Simulation summary

AgLiB2O4 [No. 1] by r2SCAN+rVV10 -> energy above competing phases 53 meV/atom
OsSi2P4 [Cmc21] by r2SCAN -> energy above competing phases 42 meV/atom
Na2CdCl4 [I-42d] by r2SCAN+rVV10 -> energy above competing phases 45 meV/atom
Cd13Sb10 [P-1] by r2SCAN+rVV10 -> energy above competing phases 11 meV/atom
LaTlTe4 [No. 125] by r2SCAN+rVV10 -> energy above competing phases 23 meV/atom
MnO2 [No. 10] by r2SCAN+U -> energy above competing phases 30 meV/atom
As2Cl3F3 [No. 1] by r2SCAN+rVV10 -> energy above competing phases 45 meV/atom
Re2Ca2Si2B [No. 139] by r2SCAN -> energy above competing phases 78 meV/atom
Ti2CsICl4 [No. 12] by r2SCAN+U+rVV10 -> energy above competing phases 69 meV/atom
Sn2FeFrO6 [No. 2] by r2SCAN+U -> energy above competing phases 40 meV/atom
Al2Cd2Te5 [No. 1] by r2SCAN -> energy above competing phases 14 meV/atom
Y3O3ICl2 [No. 12] by r2SCAN+rVV10 -> energy above competing phases 25 meV/atom
Au2Cs3I [No. 65] by r2SCAN+rVV10 -> energy above competing phases 20 meV/atom
Ga3RbS5 [No. 24] by r2SCAN -> energy above competing phases 21 meV/atom
ScPt2In [Fm-3m] by PBE -> energy above competing phases -3 meV/atom
CrBrCl [Pmn21] by r2SCAN+rVV10 -> energy above competing phases 16 meV/atom